Relaxed structures from a DFT study of Mg substituting for Si at the (131) twin boundary in C54 TiSi2

They can include metastable forms and reference structures, such as a clean host or a free molecule. Learned potentials proposed many of the starting structures, and made any amorphous part.

A periodic cell (MgSi95Ti48), relaxed in r2SCAN with the first 24 atoms held:
144
Lattice="6.2638 7.4844 0 -3.5063 7.4844 0 0 0 27.4326" pbc="T T T"
Ti 1.402 2.964 0.413
Si 0.336 5.353 0.404
Si -0.906 8.06 0.448
Si 3.979 8.061 0.448
Ti 2.78 10.448 0.413
Si 1.715 12.837 0.404
Si 0.205 0.773 0.925
Si 1.583 8.257 0.925
Ti -2.142 5.871 0.962
Ti 2.743 5.87 0.962
Si -1.057 3.393 1.124
Si 0.322 10.877 1.124
Si 1.327 4.375 25.55
Ti 0.109 6.912 25.626
Ti 4.994 6.912 25.626
Si 2.706 11.86 25.55
Si -0.995 9.371 25.68
Si 3.89 9.371 25.68
Si -2.344 6.435 25.895
Si 2.541 6.435 25.895
Si 0.037 1.687 26.008
Si 1.417 9.171 26.008
Ti -1.098 4.062 26.09
Ti 0.281 11.545 26.09
Ti 0.245 6.969 2.622
Ti 5.13 6.968 2.621
Si 1.447 4.496 2.729
Si -0.929 9.428 2.665
Si 3.956 9.427 2.664
Si 2.826 11.98 2.728
Ti 0.142 2.37 3.233
Si -1.003 4.826 3.23
Si 3.882 4.827 3.23
Ti 1.522 9.854 3.232
Si -2.203 7.363 3.293
Si 2.681 7.364 3.294
Ti 2.592 3.509 4.986
Si 1.414 5.983 4.959
Si 0.262 8.513 5.008
Si 5.147 8.513 5.01
Ti 3.969 10.993 4.985
Si 2.792 13.469 4.961
Ti -1.029 6.373 5.529
Ti 3.855 6.376 5.535
Si -2.185 8.846 5.504
Si 2.699 8.846 5.507
Si 0.149 3.891 5.566
Si 1.527 11.376 5.567
Si -1.133 2.484 7.215
Si 0.246 9.965 7.207
Si -2.296 5.028 7.283
Si 2.586 5.029 7.286
Ti -3.456 7.504 7.258
Ti 1.427 7.5 7.264
Ti 1.312 2.884 7.839
Si 0.141 5.371 7.789
Ti 2.686 10.368 7.837
Si 1.528 12.868 7.797
Si -1.02 7.892 7.864
Si 3.868 7.891 7.872
Ti -1.12 4.008 9.51
Si -2.301 6.497 9.526
Si 2.594 6.491 9.538
Ti 0.232 11.509 9.484
Si 0.008 1.518 9.556
Si 1.391 8.99 9.55
Si 1.309 4.389 10.121
Ti 0.137 6.854 10.135
Si -1.031 9.385 10.123
Si 3.786 9.403 10.138
Si 2.722 11.916 10.078
Ti 5.019 6.874 10.173
Si 0.031 3.066 11.824
Mg 1.411 10.541 11.839
Si -1.145 5.576 11.943
Ti -2.302 8 11.899
Si 3.743 5.513 11.972
Ti 2.637 7.952 11.966
Si 0.123 8.368 12.215
Si 5.068 8.508 12.219
Si 1.312 5.752 12.278
Si 2.685 13.186 12.282
Ti 2.374 3.39 12.426
Ti 3.932 10.897 12.417
Si 1.031 2.098 14.146
Ti -0.018 4.519 14.126
Si 2.472 9.658 14.141
Si -1.209 6.917 14.164
Si 3.705 6.887 14.189
Ti 1.372 12.04 14.218
Si 1.197 6.759 14.549
Ti 0.036 9.141 14.637
Si 2.591 14.222 14.61
Ti 4.91 9.1 14.718
Si 2.438 4.113 14.854
Si 3.839 11.604 14.863
Ti 2.522 8.024 16.318
Si -1.183 5.556 16.397
Si 3.692 5.56 16.4
Ti -2.363 8.009 16.357
Si -0.059 3.002 16.458
Si 1.317 10.481 16.47
Si -1.116 10.153 16.948
Ti 1.244 5.128 16.952
Si 0.091 7.627 16.992
Si 4.968 7.62 17.026
Si 3.77 10.152 16.97
Ti 2.623 12.616 16.954
Si -0.033 1.505 18.694
Ti -1.207 3.984 18.718
Si -2.385 6.465 18.735
Si 2.501 6.467 18.73
Si 1.351 8.988 18.683
Ti 0.168 11.463 18.712
Si 0.065 6.133 19.221
Si 4.944 6.127 19.229
Ti -1.091 8.601 19.249
Si 1.234 3.594 19.289
Ti 3.792 8.6 19.263
Si 2.611 11.078 19.294
Si 2.509 4.998 20.931
Si 3.886 12.484 20.937
Ti 1.33 7.467 20.988
Ti 6.214 7.467 20.989
Si 0.167 9.94 21.016
Si 5.053 9.943 21.02
Si 1.236 2.111 21.517
Ti 0.069 4.602 21.545
Si 2.615 9.597 21.519
Si -1.111 7.078 21.583
Si 3.774 7.076 21.586
Ti 1.447 12.082 21.551
Ti 2.505 3.464 23.244
Si 0.159 8.467 23.248
Si 5.043 8.467 23.25
Ti 3.884 10.948 23.247
Si 1.354 5.951 23.278
Si 2.733 13.435 23.279
Si 0.061 3.076 23.836
Si -1.078 5.592 23.773
Si 3.806 5.592 23.774
Si 1.438 10.56 23.837
Ti -2.278 8.089 23.868
Ti 2.607 8.089 23.868

A slab (MgSi95Ti48), relaxed in r2SCAN with the first 24 atoms held:
144
Lattice="6.2638 7.4844 0 -3.5063 7.4844 0 0 0 38.73" pbc="T T F"
Si 1.315 4.378 17.936
Si 2.694 11.862 17.936
Ti 0.093 6.913 18.009
Ti 4.978 6.913 18.009
Si -1.007 9.375 18.069
Si 3.877 9.375 18.069
Si -2.359 6.437 18.291
Si 2.526 6.437 18.291
Si 0.026 1.689 18.4
Si 1.405 9.173 18.4
Ti -1.11 4.064 18.481
Ti 0.269 11.548 18.481
Ti 1.395 2.971 20.236
Si 0.334 5.364 20.227
Ti 2.774 10.455 20.236
Si 1.713 12.848 20.227
Si -0.907 8.068 20.274
Si 3.978 8.069 20.274
Si 0.205 0.783 20.758
Ti -2.143 5.876 20.789
Ti 2.742 5.876 20.789
Si 1.584 8.267 20.758
Si -1.062 3.403 20.951
Si 0.317 10.887 20.951
Mg 3.391 6.887 6.131
Si 2.569 9.477 6.44
Si 1.165 1.988 6.486
Ti -0.039 4.449 6.548
Si -1.321 7.033 6.476
Ti 1.422 11.828 6.562
Si 2.447 4.092 6.946
Si 2.563 14.092 7.007
Ti 0.111 9.11 7.081
Ti 5.012 9.185 7.084
Si 0.949 6.627 7.212
Si 3.816 11.5 7.165
Si 3.667 5.528 8.685
Si -1.215 5.555 8.725
Si -0.013 2.975 8.816
Ti -2.421 7.971 8.757
Ti 2.438 7.99 8.78
Si 1.341 10.446 8.835
Ti 1.226 5.11 9.333
Si 4.898 7.589 9.294
Si -1.105 10.11 9.304
Si 3.783 10.123 9.299
Ti 2.595 12.598 9.311
Si 0.017 7.606 9.414
Si -0.068 1.481 11.033
Ti -1.223 3.975 11.078
Si -2.41 6.454 11.098
Si 2.484 6.459 11.094
Si 1.315 8.986 11.062
Ti 0.149 11.469 11.054
Si 0.04 6.117 11.619
Si 4.926 6.122 11.6
Ti 3.762 8.592 11.637
Si 1.217 3.577 11.656
Ti -1.128 8.589 11.654
Si 2.591 11.075 11.655
Si 2.49 4.985 13.304
Si 3.868 12.474 13.309
Ti 1.314 7.462 13.364
Ti 6.197 7.46 13.356
Si 0.145 9.938 13.397
Si 5.034 9.933 13.389
Si 1.215 2.108 13.899
Ti 0.05 4.589 13.93
Si 2.592 9.596 13.896
Ti 1.429 12.075 13.934
Si -1.129 7.07 13.967
Si 3.758 7.065 13.962
Ti 2.49 3.461 15.625
Si 0.142 8.468 15.632
Si 5.027 8.467 15.628
Ti 3.869 10.945 15.622
Si 1.338 5.946 15.658
Si 2.717 13.434 15.656
Si 0.044 3.074 16.225
Si -1.097 5.59 16.161
Si 3.79 5.591 16.158
Si 1.423 10.561 16.224
Ti -2.294 8.086 16.257
Ti 2.591 8.086 16.252
Ti 0.247 6.984 22.455
Ti 5.132 6.984 22.455
Si -0.93 9.443 22.499
Si 3.955 9.443 22.5
Si 1.446 4.512 22.565
Si 2.825 11.997 22.565
Ti 0.142 2.383 23.061
Si -1.002 4.841 23.062
Si 3.883 4.841 23.061
Si -2.201 7.376 23.123
Si 2.684 7.376 23.123
Ti 1.521 9.868 23.061
Ti 2.595 3.526 24.824
Si 1.422 5.994 24.792
Si 0.266 8.531 24.842
Si 5.151 8.531 24.842
Ti 3.973 11.01 24.824
Si 2.801 13.479 24.792
Si -2.179 8.865 25.34
Si 2.706 8.864 25.34
Si 0.154 3.91 25.412
Ti -1.02 6.394 25.377
Ti 3.864 6.394 25.377
Si 1.532 11.395 25.411
Si -1.115 2.518 27.073
Si -2.291 5.047 27.125
Si 2.594 5.047 27.125
Ti -3.455 7.523 27.082
Ti 1.43 7.524 27.082
Si 0.264 10.003 27.073
Si 0.15 5.389 27.642
Si 1.528 12.873 27.642
Ti 1.33 2.906 27.659
Si -1.016 7.915 27.689
Si 3.869 7.915 27.689
Ti 2.708 10.39 27.659
Si 0.067 1.584 29.442
Ti -1.114 4.066 29.436
Si -2.294 6.534 29.37
Si 2.591 6.534 29.37
Si 1.445 9.068 29.442
Ti 0.264 11.55 29.436
Ti 0.146 6.908 29.94
Ti 5.031 6.908 29.94
Si -0.978 9.386 29.92
Si 3.907 9.385 29.92
Si 1.333 4.484 30.04
Si 2.712 11.968 30.039
Si 0.067 2.947 31.633
Ti -2.277 8.081 31.645
Ti 2.607 8.081 31.645
Si 1.446 10.431 31.633
Si -1.157 5.635 31.718
Si 3.728 5.635 31.718
Ti 2.524 3.412 32.198
Si 1.286 5.928 32.206
Si 0.142 8.35 32.238
Si 5.027 8.35 32.238
Ti 3.902 10.897 32.197
Si 2.665 13.412 32.206

A slab (MgSi95Ti48), relaxed in r2SCAN with the first 24 atoms held:
144
Lattice="6.2638 7.4844 0 -3.5063 7.4844 0 0 0 38.73" pbc="T T F"
Si 1.315 4.378 17.936
Si 2.694 11.862 17.936
Ti 0.093 6.913 18.009
Ti 4.978 6.913 18.009
Si -1.007 9.375 18.069
Si 3.877 9.375 18.069
Si -2.359 6.437 18.291
Si 2.526 6.437 18.291
Si 0.026 1.689 18.4
Si 1.405 9.173 18.4
Ti -1.11 4.064 18.481
Ti 0.269 11.548 18.481
Ti 1.395 2.971 20.236
Si 0.334 5.364 20.227
Ti 2.774 10.455 20.236
Si 1.713 12.848 20.227
Si -0.907 8.068 20.274
Si 3.978 8.069 20.274
Si 0.205 0.783 20.758
Ti -2.143 5.876 20.789
Ti 2.742 5.876 20.789
Si 1.584 8.267 20.758
Si -1.062 3.403 20.951
Si 0.317 10.887 20.951
Si 1.093 1.935 6.495
Ti -0.034 4.474 6.538
Si -1.267 6.988 6.532
Si 3.618 6.987 6.533
Si 2.472 9.419 6.494
Ti 1.345 11.958 6.538
Si 1.173 6.69 7.025
Si 2.551 14.174 7.025
Si 2.394 4.01 7.104
Ti 0.053 9.14 7.095
Ti 4.938 9.14 7.095
Si 3.773 11.494 7.104
Si -1.223 5.547 8.694
Si 3.662 5.547 8.694
Si -0.027 2.967 8.812
Ti -2.409 7.974 8.789
Ti 2.476 7.974 8.79
Si 1.352 10.451 8.812
Ti 1.215 5.129 9.305
Si -1.108 10.133 9.292
Si 3.777 10.133 9.293
Ti 2.594 12.613 9.305
Si 0.037 7.596 9.369
Si 4.922 7.596 9.369
Si -0.063 1.494 11.051
Ti -1.227 3.972 11.073
Si -2.404 6.453 11.095
Si 2.481 6.453 11.095
Si 1.316 8.978 11.051
Ti 0.151 11.456 11.073
Si 0.042 6.114 11.61
Si 4.927 6.114 11.61
Ti -1.122 8.59 11.649
Ti 3.763 8.59 11.649
Si 1.215 3.587 11.653
Si 2.594 11.072 11.653
Si 2.49 4.987 13.308
Si 3.868 12.471 13.308
Ti 1.314 7.461 13.361
Ti 6.199 7.461 13.361
Si 0.15 9.935 13.394
Si 5.035 9.935 13.394
Si 1.216 2.109 13.898
Ti 0.051 4.591 13.93
Si 2.595 9.594 13.898
Ti 1.429 12.075 13.93
Si -1.127 7.066 13.966
Si 3.757 7.067 13.966
Ti 2.49 3.461 15.625
Si 0.143 8.467 15.631
Si 5.028 8.467 15.631
Ti 3.869 10.945 15.626
Si 1.339 5.949 15.657
Si 2.718 13.433 15.657
Si 0.044 3.075 16.224
Si -1.095 5.59 16.16
Si 3.79 5.59 16.16
Si 1.422 10.56 16.224
Ti -2.293 8.087 16.255
Ti 2.592 8.087 16.255
Ti 0.249 6.981 22.454
Ti 5.132 6.983 22.454
Si -0.93 9.441 22.498
Si 3.954 9.441 22.499
Si 1.448 4.51 22.567
Si 2.826 11.994 22.564
Ti 0.141 2.381 23.06
Si -1.001 4.839 23.061
Si 3.885 4.84 23.064
Si -2.202 7.373 23.121
Si 2.684 7.376 23.127
Ti 1.52 9.866 23.062
Ti 2.598 3.519 24.824
Si 1.425 5.991 24.798
Si 0.267 8.522 24.839
Si 5.15 8.531 24.844
Ti 3.973 11.008 24.823
Si 2.799 13.477 24.793
Si -2.178 8.858 25.329
Si 0.155 3.907 25.41
Ti -1.02 6.384 25.372
Ti 3.865 6.393 25.383
Si 2.703 8.864 25.352
Si 1.533 11.394 25.415
Si -1.122 2.514 27.068
Si -2.291 5.048 27.133
Si 2.6 5.051 27.141
Ti -3.459 7.52 27.075
Ti 1.435 7.509 27.098
Si 0.272 9.988 27.064
Ti 1.339 2.909 27.645
Si 0.155 5.37 27.641
Si 1.536 12.874 27.648
Si -1.014 7.902 27.663
Si 3.867 7.911 27.715
Ti 2.704 10.397 27.681
Si 0.053 1.597 29.39
Si -2.288 6.539 29.352
Ti 0.264 11.508 29.401
Ti -1.143 4.08 29.457
Si 2.632 6.486 29.464
Si 1.447 9.058 29.458
Ti 0.159 6.883 29.917
Ti 5.068 6.943 29.94
Si -0.983 9.367 29.861
Si 3.897 9.382 29.935
Si 1.347 4.44 30.092
Si 2.648 12.027 30.15
Si -0.026 2.915 31.611
Ti -2.263 8.124 31.578
Ti 2.577 8.11 31.672
Si 1.353 10.43 31.678
Si -1.107 5.65 31.77
Mg 3.893 5.51 32.143
Ti 2.378 3.157 32.226
Si 1.227 5.91 32.236
Si 0.127 8.252 32.234
Ti 3.843 10.888 32.206
Si 5.008 8.223 32.272
Si 2.894 13.53 32.375

A slab (MgSi95Ti48), relaxed in r2SCAN with the first 24 atoms held:
144
Lattice="6.2638 7.4844 0 -3.5063 7.4844 0 0 0 38.73" pbc="T T F"
Si 1.315 4.378 17.936
Si 2.694 11.862 17.936
Ti 0.093 6.913 18.009
Ti 4.978 6.913 18.009
Si -1.007 9.375 18.069
Si 3.877 9.375 18.069
Si -2.359 6.437 18.291
Si 2.526 6.437 18.291
Si 0.026 1.689 18.4
Si 1.405 9.173 18.4
Ti -1.11 4.064 18.481
Ti 0.269 11.548 18.481
Ti 1.395 2.971 20.236
Si 0.334 5.364 20.227
Ti 2.774 10.455 20.236
Si 1.713 12.848 20.227
Si -0.907 8.068 20.274
Si 3.978 8.069 20.274
Si 0.205 0.783 20.758
Ti -2.143 5.876 20.789
Ti 2.742 5.876 20.789
Si 1.584 8.267 20.758
Si -1.062 3.403 20.951
Si 0.317 10.887 20.951
Si 1.093 1.935 6.496
Ti -0.034 4.476 6.539
Si -1.267 6.989 6.534
Si 3.618 6.989 6.534
Si 2.471 9.42 6.496
Ti 1.345 11.96 6.539
Si 1.173 6.692 7.026
Si 2.551 14.176 7.026
Si 2.394 4.011 7.105
Ti 0.053 9.141 7.096
Ti 4.938 9.141 7.096
Si 3.773 11.496 7.105
Si -1.223 5.549 8.695
Si 3.662 5.549 8.695
Si -0.027 2.968 8.813
Ti -2.409 7.976 8.791
Ti 2.476 7.976 8.791
Si 1.352 10.452 8.813
Ti 1.215 5.13 9.306
Si -1.108 10.135 9.293
Si 3.777 10.134 9.293
Ti 2.594 12.614 9.306
Si 0.037 7.598 9.37
Si 4.922 7.598 9.37
Si -0.063 1.495 11.052
Ti -1.227 3.973 11.074
Si -2.404 6.454 11.096
Si 2.481 6.454 11.096
Si 1.316 8.979 11.052
Ti 0.151 11.457 11.074
Si 0.042 6.115 11.611
Si 4.927 6.115 11.611
Ti -1.122 8.591 11.649
Ti 3.763 8.591 11.649
Si 1.215 3.589 11.653
Si 2.594 11.073 11.653
Si 2.49 4.988 13.308
Si 3.868 12.472 13.308
Ti 1.314 7.462 13.361
Ti 6.199 7.462 13.361
Si 0.15 9.936 13.394
Si 5.035 9.936 13.394
Si 1.216 2.11 13.899
Ti 0.05 4.591 13.93
Si 2.595 9.594 13.899
Ti 1.429 12.076 13.931
Si -1.128 7.067 13.966
Si 3.757 7.067 13.966
Ti 2.49 3.461 15.626
Si 0.143 8.467 15.631
Si 5.027 8.467 15.631
Ti 3.869 10.945 15.626
Si 1.339 5.949 15.658
Si 2.718 13.433 15.658
Si 0.044 3.076 16.224
Si -1.095 5.59 16.16
Si 3.79 5.591 16.16
Si 1.422 10.56 16.224
Ti -2.293 8.087 16.256
Ti 2.592 8.088 16.256
Ti 0.246 6.984 22.456
Ti 5.132 6.983 22.456
Si -0.93 9.442 22.499
Si 3.954 9.443 22.499
Si 1.446 4.512 22.565
Si 2.826 11.995 22.565
Ti 0.142 2.383 23.06
Si -1.002 4.841 23.064
Si 3.884 4.841 23.062
Si -2.202 7.375 23.123
Si 2.683 7.376 23.122
Ti 1.52 9.867 23.06
Ti 2.593 3.526 24.823
Si 1.421 5.995 24.793
Si 0.266 8.529 24.842
Si 5.152 8.53 24.841
Ti 3.972 11.009 24.823
Si 2.8 13.477 24.792
Si -2.178 8.866 25.343
Si 2.706 8.863 25.34
Si 0.152 3.913 25.413
Ti -1.022 6.393 25.379
Ti 3.864 6.392 25.372
Si 1.53 11.392 25.413
Si -1.115 2.521 27.072
Si -2.292 5.046 27.13
Si 2.592 5.048 27.125
Ti -3.455 7.524 27.08
Ti 1.428 7.525 27.09
Si 0.259 9.997 27.07
Si 0.154 5.389 27.639
Si 1.528 12.873 27.64
Ti 1.334 2.905 27.662
Si -1.015 7.919 27.701
Si 3.87 7.912 27.685
Ti 2.7 10.385 27.659
Si 0.07 1.587 29.425
Ti -1.112 4.083 29.43
Si -2.294 6.532 29.36
Si 2.593 6.525 29.367
Ti 0.254 11.529 29.415
Si 1.435 9.05 29.459
Ti 5.034 6.916 29.945
Si 3.914 9.411 29.915
Ti 0.147 6.902 29.967
Si -0.97 9.362 29.997
Si 2.702 11.956 30.035
Si 1.326 4.493 30.066
Si 0.042 2.961 31.598
Ti -2.371 8.079 31.648
Ti 2.652 8.076 31.612
Si 1.442 10.426 31.573
Si 3.748 5.588 31.669
Si -1.183 5.653 31.739
Ti 2.495 3.417 32.203
Si 5.003 8.361 32.234
Ti 3.894 10.905 32.196
Si 2.629 13.383 32.207
Si 1.374 5.913 32.271
Mg 0.078 8.147 33.026
